First-principles data

monoclinic Mn$_{2}$P$_{4}$O$_{13}$ (space group P2$_{1}$/c, #14) / r²SCAN+U / nearest neighbours (P–O) 1.48 Å / nearest neighbours (Mn–O) 1.87 Å
tetragonal TaMo$_{3}$ (space group P4/nmm, #129) / r²SCAN / nearest neighbours (Mo–Mo) 2.72 Å / nearest neighbours (Ta–Mo) 2.79 Å
hexagonal HfRuC (space group P$\bar{6}$2m, #189) / r²SCAN / nearest neighbours (Ru–C) 2.22 Å / nearest neighbours (Hf–C) 2.50 Å
monoclinic Ra$_{2}$LaTaO$_{6}$ (space group C2/m, #12) / r²SCAN / nearest neighbours (Ta–O) 2.00 Å / nearest neighbours (La–O) 2.39 Å / nearest neighbours (Ra–O) 2.87 Å
monoclinic Na$_{2}$ZnMnO$_{4}$ (space group P2/m, #10) / r²SCAN+U / nearest neighbours (Mn–O) 1.92 Å / nearest neighbours (Zn–O) 2.07 Å / nearest neighbours (Na–O) 2.27 Å
orthorhombic Tl$_{2}$Cu$_{2}$GeTe$_{4}$ (space group Fmm2, #42) / r²SCAN+rVV10 / nearest neighbours (Cu–Te) 2.56 Å / nearest neighbours (Ge–Te) 2.62 Å / nearest neighbours (Tl–Cu) 3.45 Å
triclinic VI$_{2}$·2H$_{2}$O (space group P$\bar{1}$, #2) / r²SCAN+U+rVV10 / nearest neighbours (O–H) 0.97 Å / nearest neighbours (V–O) 2.13 Å / nearest neighbours (H–I) 2.59 Å
cubic ScPdAuAl (space group F$\bar{4}$3m, #216) / r²SCAN / nearest neighbours (Pd–Al) 2.79 Å / nearest neighbours (Sc–Au) 2.79 Å
N3S3F3 (space group R-3) / r²SCAN+rVV10 / nearest neighbours (N–S) 1.60 Å / nearest neighbours (S–F) 1.64 Å
orthorhombic Ce$_{2}$CoRu (space group Pmmn, #59) / r²SCAN / nearest neighbours (Ce–Co) 2.04 Å / nearest neighbours (Ce–Ru) 2.22 Å
RbPbVBr6 (space group C2) / r²SCAN+U+rVV10 / nearest neighbours (V–Br) 2.56 Å / nearest neighbours (Pb–Br) 3.00 Å / nearest neighbours (Rb–Br) 3.36 Å
Zr2Ni2Sn (space group P42/mnm) / r²SCAN / nearest neighbours (Ni–Ni) 2.51 Å / nearest neighbours (Zr–Ni) 2.63 Å / nearest neighbours (Ni–Sn) 2.80 Å